Task: estimate the ωB97M-V/SMD//B3LYP-D4 with 12 explicit outer waters result for the aqueous species Pb(NH3)6²⁺ (pentagonal pyramidal, singlet) (remark: a species often fell apart among outer waters).
Answer: net intrinsic atomic orbital charge of the outer-sphere water molecules 0.15 e